| Formula | Symmetry | System | Functional | Volume [Å³ per atom] |
|---|---|---|---|---|
| CdZn$_4$Se$_4$Te | Cm | - | DFT (PBEsol) | 24.5 |
| Sr$_2$ZnCd$_3$Al$_2$Si$_2$ | C2 | - | SG4 | 21.7 |
| SrNiRuGe$_2$ | I-4m2 | - | AM05 | 18.0 |
| PdAuCuIn | F222 | - | r2SCAN meta-GGA | 16.0 |
| BaTeSe2 | P4mm | -2% biaxial strain in the (001) plane | WC | 29.9 |
| ZrTiZnGa | I-4m2 | - | rev-vdW-DF2 | 17.0 |
| RhCuAl$_6$ | Fm-3m | - | HSE06 hybrid DFT | 14.7 |
| chalcopyrite MgSiAs$_2$ | - | under an applied pressure of 2 GPa | PET-MAD-S 1.6 (machine-learned potential) | 22.7 |
| TaPd | P4/nmm | +3% biaxial strain in the (001) plane | HISS | 16.7 |
| AlIn2As3 | P6322 | - | AM05 | 21.8 |
| Ti$_3$InN | Pmmm | - | DFT (PBEsol) | 14.7 |
| Rb$_2$GeF$_2$Cl$_4$ | C2/m | - | PET-MAD-S 1.6 (machine-learned potential) | 25.4 |